DFT results

formula; system; method; remark; quadrupole coupling eQVzz/h of ¹³⁷Ba [MHz]; field-gradient asymmetry η
monoclinic HfO2; Ba(Hf)-Cu(i) associate, charge 0, spin 1/2, about C1 symmetry, nucleus: Ba with 7 O at 2.35 to 2.62 Å, part of the defect, 3.13 Å from the atom with the most spin; HSE06; the sign means little, as η is near 1; -84.0; 0.90